At the DFT-PBEsol level, AlGa2BN4 [R3m] shows a hole eff. mass (directional harmonic avg.) of 0.542 m_0, an isotropic shear modulus μ (Hill approximation) of 82.90 GPa, a Young's modulus E in the Hill approximation of 220.3 GPa, a c11 of 302.9 GPa and a c12 of 208.9 GPa.

According to DFT-PBEsol, NbTl2RbSe4 [I-42m] has a lowest ω_opt(Γ) (< 0 if imaginary) of 23.83 cm^-1, a mean electronic dielectric constant ε_∞ of 7.051, an isotropically averaged refractive index n(λ → ∞) of 2.655 and an extraordinary minus ordinary refractive index of -0.449.

According to DFT-r2SCAN, Pt2SrBaO6 [Amm2] (remark: doubtful) has a static dielectric constant of 13.0.

At the HISS+SOC level, AlNb2TaB8 [P6/mmm] shows a calculated band-gap energy of 0.00 eV.

According to DFT-HSE06, ZnBaO2 [P3121] (uniaxial strain ∥ [0001]: -3.6%, transverse dimensions constant) has a calculated band-gap energy of 4.17 eV.

At the PET-OMat-S (machine-learned potential) level, Mg2ZnS3 [Cc] shows a mean atomic volume of 22.1 A^3/atom.

At the rVV10 level, AsCl2Br [P1] (remark: doubtful: it relaxed to a cell whose proportions differ from the given one's by over 8%) shows a mean atomic volume of 30.4 A^3/atom.

According to DFT-r2SCAN, Al2LaBaO6 [Fm-3m] has a formation energy from the elements of -3.15 eV/atom.

According to DFT-HSE06, TiNi2 [Fd-3m] (-0.8% uniaxial strain along [001]) (remark: without LO-TO splitting) has an ω_max(Γ) of 420 cm^-1.

According to r2SCAN+rVV10, In3MgBa [I-4m2] has a mean atomic volume of 29.0 A^3/atom.

At the DFT (LDA) level, AlTl2H5 [P4/mmm] (remark: without LO-TO splitting) shows an ω_max(Γ) of 1446 cm^-1.

At the DFT-HSE06 level, CoP2O6 [P-31m] (remark: not the ground state) shows an incompressibility of 204 GPa.